{"compound": "Zr2S3Te", "space_group": "P3m1", "method": "r2SCAN+rVV10", "softest optical mode frequency at q = 0 (negative if unstable) [1/cm]": 26.26}
{"compound": "Pt2Si", "space_group": "I4/mmm", "system": "+3.6% shear strain between [110] and [001]", "method": "DFT-PBEsol", "softest optical mode frequency at q = 0 (negative if unstable) [1/cm]": 136.4}
{"compound": "TiW2CN2", "space_group": "Amm2", "method": "PET-OMAD-S (machine-learned potential)", "softest optical mode frequency at q = 0 (negative if unstable) [1/cm]": 127.5}
{"compound": "wurtzite CdTe", "method": "WC", "softest optical mode frequency at q = 0 (negative if unstable) [1/cm]": 26.99}
{"compound": "Mo2IrRh", "space_group": "P4/mmm", "method": "MACE-MPA-0 (machine-learned potential)", "softest optical mode frequency at q = 0 (negative if unstable) [1/cm]": 92.07}
{"compound": "La6Cu2SiGeSe14", "space_group": "P3", "system": "under uniaxial strain of -3.6% in the [1-100] direction", "method": "DFT-PBEsol", "softest optical mode frequency at q = 0 (negative if unstable) [1/cm]": 41.82}
{"compound": "Zr3SSeTe4", "space_group": "P3m1", "system": "biaxially strained by -1% in the (0001) plane", "method": "r2SCAN+rVV10", "softest optical mode frequency at q = 0 (negative if unstable) [1/cm]": 19.30}
{"compound": "HfZrS2Te2", "space_group": "P-3m1", "system": "biaxially strained by +1% in the (0001) plane", "method": "rVV10", "softest optical mode frequency at q = 0 (negative if unstable) [1/cm]": 25.23}